Computed values

- NH₂/H-terminated AlN(101̄0) (one NH₂ on each surface Al, one H on each surface N), band of the bend of NH bonded to three Al (the lower in wavenumber of 2 such; 2 modes per cell) at the reacting site before the step N-H* + HfCl4 → N-HfCl3* + HCl, computational cell 0.9 nm² in area: rev-vdW-DF2 harmonic vibrational frequency (intensity-weighted average) 932 cm^-1
- H-terminated Ge(100)-(2×1) (one H per dimer atom), band of the N-C stretch of CH2 bonded to C and N (mixed with the N-C stretch of CH3 bonded to N; skeletal bend at Hf bonded to Ge and three N; one mode per cell) at the reacting site after the step Ge-H* + Hf(NEtMe)4 → Ge-Hf(NEtMe)3* + HNEtMe, computational cell 1.3 nm² in area: rev-vdW-DF2 (remark: the product may have lower forms) harmonic frequency 1147 cm^-1
- clean Si(111)-2×2 with adatoms, band of the rock of BH3 bonded to Si (2 modes per cell) at the reacting site after the step B2H6(g) → BH3* + BH3(g) (at an adatom and the nearest rest atom (bare Si and bare Si)), computational cell 1.5 nm² in area: rev-vdW-DF2 (remark: the product may have lower forms) harmonic vibrational frequency (intensity-weighted average) 581 cm^-1
- α-cristobalite SiO₂(101) slab bearing 4.9 single silanols (≡Si-OH) per square nanometer of surface, band of the O-H stretch of OH bonded to Si (one mode per cell) at the reacting site before the step O-SiH3* + H2O → O-SiH2(OH)* + H2 (earlier: SiH3(NiPr2) binds at O-H and loses NiPr2 as HNiPr2), computational cell 1.6 nm² in area: DFT (PBEsol) (remark: such values missed their lab check in r2SCAN+rVV10) harmonic frequency 3564 cm^-1
- β-Si3N4(0001) with 6.0 NH2 and 6.0 NH per nm², band of the antisymmetric C-H stretch of CH3 bonded to N (the highest in wavenumber of 3 such; one mode per cell) at the reacting site after the step N-H* + HfCp(NMe2)3 → N-Hf(C5H5)(NMe2)2* + HNMe2, 1.5 nm² cell: DFT (PBEsol) (remark: such values missed their lab check in r2SCAN+rVV10; the product may have lower forms) harmonic frequency 3027 cm^-1
- hydroxylated m-HfO₂(1̄11) with 2.3 terminal and 2.3 bridging OH groups per nm², band of the Hf-Cl stretch of Cl bonded to Hf (mixed with the skeletal bend at Hf bonded to three Cl and three O; skeletal bend at Hf bonded to Cl and six O; one mode per cell) at the reacting site before the step O-HfCl3* + H2O → O-HfCl2(OH)* + HCl (earlier: HfCl4 binds at O-H and loses Cl as HCl), computational cell 1.3 nm² in area: DFT (PBEsol) (remark: such values missed their lab check in r2SCAN+rVV10; less sure, as it couples to atoms that were held) harmonic frequency 350 cm^-1
- anatase TiO₂ [I4₁/amd, no. 141], nitrogen replacing oxygen (N_O), charge -1, C2v symmetry, local vibrational mode: the only one: PBEsol at r²SCAN's lattice (remark: its lab check passed, but had no case like this; may lie within the host's longitudinal optical band) harmonic vibrational frequency 885 cm^-1
- 2H-MoS₂, vacancy–nitrogen complex (Vac_S–N_S), 2H polytype, at the measured lattice, charge +1, C3v symmetry, local vibrational mode: the highest of 2, 2-fold degenerate: HSE06 hybrid DFT (remark: the structure may be metastable in r2SCAN) harmonic vibrational frequency 718 cm^-1
- zincblende Si₀.₅Ge₀.₅ [F4̄3m, no. 216], hydrogen–vacancy complex (Hᵢ–Vac_Si), an ordered alloy, charge +1, C3v symmetry, local vibrational mode: the highest of 2, mainly a stretch of Ge-H: PBEsol at r²SCAN's lattice (remark: the cell may be too small) harmonic frequency calculated in the 64-atom host supercell with one k-point 1899 cm^-1
- gaseous ZrCl2Br, name: bromodichlorozirconium: ωB97X-D3(BJ) harmonic vibrational frequency of mode 1 of 6 (ascending order) 54 cm^-1, harmonic vibrational frequency of mode 2 of 6 (ascending order) 72 cm^-1, harmonic vibrational frequency of mode 3 of 6 (ascending order) 85 cm^-1, harmonic vibrational frequency of mode 4 of 6 (ascending order) 287 cm^-1, harmonic vibrational frequency of mode 5 of 6 (ascending order) 405 cm^-1, harmonic vibrational frequency of mode 6 of 6 (ascending order) 433 cm^-1
- hydroxylated α-Al2O3(0001), with 15.3 bridging OH per nm², band of the bend of OH bonded to two Al (the 2nd highest in wavenumber of 3 such; 2 modes per cell) at the reacting site before the step O-H* + SiMe3(NMe2) → O-SiMe3* + HNMe2, 1.4 nm² cell: rev-vdW-DF2 (remark: such values missed their lab check in r2SCAN+rVV10; less sure, as it couples to atoms that were held) harmonic vibrational frequency (intensity-weighted average) 791 cm^-1
- clean Ru(0001) surface, band of the up-and-down vibration of H bonded to three Ru (one mode per cell) at the reacting site after the step aniline → NHPh* + H* (aniline dissociates at a bond to H), computational cell 1.0 nm² in area: rev-vdW-DF2 (remark: such values missed their lab check in r2SCAN+rVV10; the product may have lower forms) harmonic frequency 1119 cm^-1
- hexagonal GaN, hydrogen–manganese complex (Hᵢ–Mn_Ga), charge 0, C3v symmetry, local vibrational mode: the 3rd highest of 3, mostly of atoms other than the defect's H, in a phonon gap: PBEsol at r²SCAN's lattice (remark: its lab check passed, but had no case like this) harmonic vibrational frequency 480 cm^-1
- clean Cu(111) surface, band of the skeletal bend at CH bonded to two C (mixed with the bend of CH bonded to two C and Cu; C-C stretch of CH bonded to two C; the 2nd highest in wavenumber of 5 such; one mode per cell) at the reacting site after the step aniline → NHPh* + H* (aniline dissociates at a bond to H), computational cell 0.9 nm² in area: r²SCAN+rVV10 (remark: such values missed their lab check in r2SCAN+rVV10; the product may have lower forms) harmonic frequency 823 cm^-1
- 4H-SiC, hydrogen–carbon complex (Hᵢ–Cᵢ), 4H polytype, charge -1, C1 symmetry, local vibrational mode: the highest of 7 found about its light atoms, mainly a stretch of C-H: PBEsol at r²SCAN's lattice (remark: further local modes may be missing) harmonic vibrational frequency 2829 cm^-1
- hexagonal BN, hydrogen–hydrogen complex (Hᵢ–Hᵢ), at the measured lattice, charge 0, nearly C2h symmetry, local vibrational mode: the only one, mainly a stretch of H-H: HSE06 hybrid DFT harmonic vibrational frequency 4477 cm^-1
- gaseous NbF3⁺, doublet, cation of: niobium trifluoride: ωB97X-D3(BJ) harmonic vibrational frequency of mode 1 of 6 (ascending order) 91 cm^-1, harmonic vibrational frequency of mode 2 of 6 (ascending order) 180 cm^-1, harmonic vibrational frequency of mode 3 of 6 (ascending order) 185 cm^-1, harmonic vibrational frequency of mode 4 of 6 (ascending order) 783 cm^-1, harmonic vibrational frequency of mode 5 of 6 (ascending order) 810 cm^-1, harmonic vibrational frequency of mode 6 of 6 (ascending order) 810 cm^-1
- InGaZnO4 [P2/m], Sn on In's site next to interstitial O, Ga and Zn ordered in rows, charge +1, C1 symmetry, local vibrational mode: the only one, mainly a stretch of O-O: RPBE at r²SCAN's lattice (remark: its lab check passed, but had no case like this; the structure may be metastable in r2SCAN) harmonic vibrational frequency 962 cm^-1